Simulation summary

Compound & System & Functional & Remark & Specific resistance of one spin channel alone (spin up) [fΩ m²] & Specific resistance of one spin channel alone (spin down) [fΩ m²] \\
\hline
Mn substituting for Co at the Σ3 (112)[1-10] symmetric tilt grain boundary in fluorite CoSi2 & 2.89 solute atoms per nm² & LDA + Landauer transport & the same calculation in r2SCAN missed its lab check on pure metals' clean boundaries; the solute changed the boundary's structure; what a magnetic solute adds depends strongly on the functional; may not be converged & 4.08 & 4.56 \\
RuAl bicrystal (CsCl structure type) with Al atoms replaced by Co at its Σ9 (221)[1-10] symmetric tilt boundary & areal solute density 1.25 atoms/nm² & r2SCAN + Landauer transport & this method missed its lab check on pure metals' clean boundaries; what a magnetic solute adds depends strongly on the functional; the functionals differ on the solute's moment; may not be converged & 1.86 & 2.14 \\